(100)-oriented ScSbTe surface [Pnma], film thickness 15.0 Å / r2SCAN / mean nearest-neighbour distance: 2.993 Å / height difference between the highest and lowest nuclei in the film: 13.95 Å / shortest interatomic contact: 2.881 Å